First-principles data

The (110) facet of NaKH2 [P4/mmm] (10.3 Å film) was studied in rSCAN (remark: doubtful: it includes the strain energy of another functional's geometry), where its surface energy equals 0.10 J/m². The (111) facet of Cu (copper) [Fm-3m] (16.5 Å film) was studied in LDA (VWN) (remark: doubtful: it includes the strain energy of another functional's geometry), where its surface energy equals 1.78 J/m². In the lab, Cu (Fm-3m) shows a mean surface energy of 1.67 J/m² (solid-vapour, used for boundary data at 1065 C).